CrNi$_{3}$ in Pmmm, no. 47 by LDA → N(E) within ~0.2 eV of E$_{F}$ 1.334 states/eV per atom, average electron speed at the Fermi level 2.414 10⁵ m/s, maximum local spin moment 0.000 Bohr magnetons
Pb$_{3}$Ge$_{3}$Si$_{2}$ in R3m, no. 160 by EV93 → calculated band gap 0.00 eV
ordered TiMnIrGa$_{0.5}$Al$_{0.5}$ in P$\bar{4}$m2, no. 115 by PET-OMat-S (machine-learned potential) → elastic stiffness coefficient c$_{44}$ 108.0 GPa, ν$_{H}$ 0.316, longitudinal wave velocity of the polycrystalline aggregate 5.640 km/s, isotropic aggregate V$_{S}$ 2.928 km/s, Debye characteristic temperature from elastic data 407.9 K
Ta$_{4}$Pt$_{5}$Pd in P4/mmm, no. 123, uniaxial [100] strain of +4.5%, laterally clamped by r2SCAN+rVV10 → calculated band gap 0.00 eV
PoSe3 in Im-3m, +0.75% biaxial strain in the (001) plane by PBEsol → N(E) within ~0.2 eV of E$_{F}$ 0.572 states/eV per atom, average electron speed at the Fermi level 12.58 10⁵ m/s, elastic strain energy 0.869 meV per atom, average of the two in-plane principal stresses (tension taken as positive) 1.018 GPa
PtNiSi in P4/nmm, no. 129 by r2SCAN → N(E) within ~0.2 eV of E$_{F}$ 0.105 states/eV per atom, shear modulus (VRH average) 77.40 GPa, VRH Young's modulus 208.9 GPa, elastic stiffness coefficient c$_{11}$ 297.9 GPa, elastic stiffness coefficient c$_{12}$ 192.2 GPa, elastic stiffness coefficient c$_{13}$ 177.5 GPa
ZrSi$_{6}$C$_{3}$Ge$_{4}$ in Cm, no. 8 by SevenNet-0 (machine-learned potential) (remark: doubtful: it relaxed to a cell whose proportions differ from the given one's by over 8%; without LO-TO splitting) → ω$_{max}$(Γ) 708 1/cm
D019 Fe3Ge in P63/mmc by TASK → calculated band gap 0.00 eV